Simulation summary

Mo$_{3}$Si (space group Pm-3n), phosphorus trapped by the silicon vacancy, P adjacent to 12 Mo; r²SCAN (remark: not checked against measurements); ZPE-uncorrected E$_{bind}$(P_i–vacancy) with attraction taken as positive: 8.55 eV; interstitial P–vacancy binding energy including zero-point energy (positive = attractive): 8.58 eV
TaC (space group Fm-3m), phosphorus trapped by the tantalum vacancy, P adjacent to 3 C; RPBE on rescaled r2SCAN geometries (remark: not checked against measurements; the small cell strains the interstitial, raising its energy); ZPE-uncorrected E$_{bind}$(P_i–vacancy) with attraction taken as positive: 5.84 eV; P–vacancy binding energy (relative to interstitial P, positive for attraction, with r2SCAN ZPE correction): 5.86 eV
Pd (space group Fm-3m), P trapped at a vacancy, P next to 8 Pd; r²SCAN (remark: not checked against measurements; run without spin, though r2SCAN would give the crystal moments); ZPE-uncorrected E$_{bind}$(P_i–vacancy) with attraction taken as positive: 0.92 eV; interstitial P–vacancy binding energy including zero-point energy (positive = attractive): 0.97 eV
Ni$_{2}$Si (space group Pnma), phosphorus trapped by the nickel vacancy, most stable of the nonequivalent Ni vacancy sites, P neighboring 8 Ni, one Si displaced from its regular site to a lattice site of Ni; PBEsol on rescaled r2SCAN geometries (remark: not checked against measurements; the lowest interstitial has a host atom off its site, which may take a high barrier to reach; in the undisturbed crystal it would dissolve less, bind to vacancies more strongly and perhaps move faster; includes the vacancy's move to another kind of site); ZPE-uncorrected E$_{bind}$(P_i–vacancy) with attraction taken as positive: 2.55 eV; P–vacancy binding energy (relative to interstitial P, positive for attraction, with r2SCAN ZPE correction): 2.56 eV
NbSi$_{2}$ (space group P6$_{2}$22), phosphorus trapped by the silicon vacancy, 5 Nb and 7 Si around the phosphorus atom; PBEsol on rescaled r2SCAN geometries (remark: not checked against measurements); ZPE-uncorrected E$_{bind}$(P_i–vacancy) with attraction taken as positive: 5.87 eV; P–vacancy binding energy (relative to interstitial P, positive for attraction, with r2SCAN ZPE correction): 5.88 eV
Mo3Al (space group Pm-3n), P trapped at a vacancy of Al, P next to 12 Mo; r²SCAN (remark: not checked against measurements); ZPE-uncorrected E$_{bind}$(P_i–vacancy) with attraction taken as positive: 7.95 eV; interstitial P–vacancy binding energy including zero-point energy (positive = attractive): 7.98 eV